First-principles data

When the etch reaction PbF2(s) + HCl(g) → PbFCl(g) + HF(g) of bulk solid PbF₂ in Fm-3m is calculated with ωB97M-V//r²SCAN+rVV10 (remark: only r2SCAN+rVV10 has a lab check's verdict), the overall reaction energy, normalized per atom removed is 2.12 eV.